Calculated properties

In2CrTe6 in P2/m was studied in r2SCAN+rVV10, where its calculated density equals 6.11 g/cm^3, its formation energy ΔEcp relative to the most competing phases equals 129 meV atom⁻¹, its cohesive energy of the solid equals 2.91 eV/atom and its total density of states (TDOS) at EF equals 0.21 per eV per atom.
ZrSbAs in P4/nmm was studied in r2SCAN+rVV10, where its calculated density equals 7.46 g/cm^3, its formation energy ΔEcp relative to the most competing phases equals 87 meV atom⁻¹, its cohesive energy of the solid equals 4.76 eV/atom and its total density of states (TDOS) at EF equals 0.42 per eV per atom.
Within r2SCAN+rVV10, orthorhombic CuCdSi3As5 in Pca21, orthorhombic is found to have a calculated density of 4.87 g/cm^3, a formation energy ΔEcp relative to the most competing phases of 16 meV atom⁻¹ and a cohesive energy of the solid of 3.64 eV/atom.
Ni2TeS2 in P3 was studied in r2SCAN+rVV10, where its calculated density equals 5.78 g/cm^3, its formation energy ΔEcp relative to the most competing phases equals 37 meV atom⁻¹, its cohesive energy of the solid equals 4.09 eV/atom and its total density of states (TDOS) at EF equals 0.42 per eV per atom.
Within r2SCAN, monoclinic Ba2GeSiP4 in P21/m, monoclinic is found to have a calculated density of 4.11 g/cm^3, a formation energy ΔEcp relative to the most competing phases of 228 meV atom⁻¹ and a cohesive energy of the solid of 3.88 eV/atom.
trigonal La3B2 in P-31m, trigonal was studied in r2SCAN, where its calculated density equals 5.59 g/cm^3, its cohesive energy of the solid equals 4.84 eV/atom and its total density of states (TDOS) at EF equals 0.74 per eV per atom.
rhombohedral BaIn2Sb2 in R-3m, rhombohedral was studied in r2SCAN+rVV10, where its calculated density equals 5.74 g/cm^3, its formation energy ΔEcp relative to the most competing phases equals -20 meV atom⁻¹, its cohesive energy of the solid equals 3.28 eV/atom and its total density of states (TDOS) at EF equals 0.00 per eV per atom.
tetragonal Co3B in I-4, tetragonal was studied in r2SCAN, where its calculated density equals 8.49 g/cm^3, its formation energy ΔEcp relative to the most competing phases equals 38 meV atom⁻¹, its cohesive energy of the solid equals 5.20 eV/atom and its total density of states (TDOS) at EF equals 0.72 per eV per atom. When Co3B (Pnma) is measured, the density is 8.131 g/cm³ (X-ray).
Bi3GaSe6 in P21/m was studied in r2SCAN+rVV10, where its calculated density equals 6.71 g/cm^3, its formation energy ΔEcp relative to the most competing phases equals 57 meV atom⁻¹ and its cohesive energy of the solid equals 3.13 eV/atom.
monoclinic BiMnF6 in P21/m, monoclinic was studied in r2SCAN+U+rVV10, where its calculated density equals 6.05 g/cm^3 and its formation energy ΔEcp relative to the most competing phases equals 23 meV atom⁻¹.
monoclinic SnMo2O7 in P21/c, monoclinic was studied in r2SCAN+rVV10, where its calculated density equals 5.98 g/cm^3, its formation energy ΔEcp relative to the most competing phases equals 25 meV atom⁻¹, its cohesive energy of the solid equals 5.59 eV/atom and its total density of states (TDOS) at EF equals 0.21 per eV per atom.
orthorhombic SrCaMoTe4 in Pbam, orthorhombic was studied in r2SCAN, where its calculated density equals 5.35 g/cm^3, its formation energy ΔEcp relative to the most competing phases equals 252 meV atom⁻¹, its cohesive energy of the solid equals 3.67 eV/atom and its total density of states (TDOS) at EF equals 0.56 per eV per atom.
orthorhombic TiMo2N4 in Pnnm, orthorhombic was studied in BEEF-vdW, where its calculated density equals 6.60 g/cm^3, its formation energy ΔEcp relative to the most competing phases equals -64 meV atom⁻¹ and its total density of states (TDOS) at EF equals 0.05 per eV per atom.
Within r2SCAN, Ti2Zn3Si in Fmmm is found to have a calculated density of 5.98 g/cm^3, a formation energy ΔEcp relative to the most competing phases of 42 meV atom⁻¹, a cohesive energy of the solid of 3.47 eV/atom and a total density of states (TDOS) at EF of 0.45 per eV per atom.
monoclinic Ti(CO3)2 in P21/c, monoclinic was studied in r2SCAN+rVV10, where its calculated density equals 2.87 g/cm^3, its formation energy ΔEcp relative to the most competing phases equals 41 meV atom⁻¹ and its cohesive energy of the solid equals 6.17 eV/atom.
orthorhombic ZnGeSb2 in Pmma, orthorhombic was studied in r2SCAN+rVV10, where its calculated density equals 5.65 g/cm^3, its formation energy ΔEcp relative to the most competing phases equals 38 meV atom⁻¹, its cohesive energy of the solid equals 2.84 eV/atom and its total density of states (TDOS) at EF equals 0.08 per eV per atom.
Within r2SCAN, YAgO2 in R-3m is found to have a calculated density of 5.76 g/cm^3 and a cohesive energy of the solid of 5.65 eV/atom.
Within r2SCAN, rhombohedral PrNi3 in R-3m, rhombohedral is found to have a calculated density of 8.82 g/cm^3, a formation energy ΔEcp relative to the most competing phases of 5 meV atom⁻¹ and a total density of states (TDOS) at EF of 0.73 per eV per atom.
trigonal Au2InSn2Si3 in P-3m1, trigonal was studied in r2SCAN, where its calculated density equals 7.66 g/cm^3, its formation energy ΔEcp relative to the most competing phases equals 35 meV atom⁻¹, its cohesive energy of the solid equals 3.80 eV/atom and its total density of states (TDOS) at EF equals 0.19 per eV per atom.
Within r2SCAN+rVV10, tetragonal Al2HfS5 in I-4m2, tetragonal is found to have a calculated density of 4.07 g/cm^3, a formation energy ΔEcp relative to the most competing phases of 18 meV atom⁻¹ and a cohesive energy of the solid of 5.14 eV/atom.
Within r2SCAN, cubic LaW4O12 in Im-3m, cubic is found to have a calculated density of 7.73 g/cm^3, a formation energy ΔEcp relative to the most competing phases of -1 meV atom⁻¹, a cohesive energy of the solid of 6.66 eV/atom and a total density of states (TDOS) at EF of 0.20 per eV per atom.
Within r2SCAN, tetragonal Ca2Y2O5 in I4/mmm, tetragonal is found to have a calculated density of 3.45 g/cm^3, a formation energy ΔEcp relative to the most competing phases of 313 meV atom⁻¹ and a cohesive energy of the solid of 6.22 eV/atom.
Within r2SCAN+rVV10, monoclinic ZrSe4 in P21, monoclinic is found to have a calculated density of 5.55 g/cm^3, a formation energy ΔEcp relative to the most competing phases of 11 meV atom⁻¹ and a cohesive energy of the solid of 4.34 eV/atom.
Within r2SCAN, hexagonal Ru5B2 in P-6m2, hexagonal is found to have a calculated density of 10.81 g/cm^3, a formation energy ΔEcp relative to the most competing phases of 38 meV atom⁻¹, a cohesive energy of the solid of 6.43 eV/atom and a total density of states (TDOS) at EF of 0.48 per eV per atom.